First-principles data

BaAg3Te3 (space group R-3); DFT (PBEsol); density of states within about 0.4 eV of the Fermi level: 0.564 states/eV per atom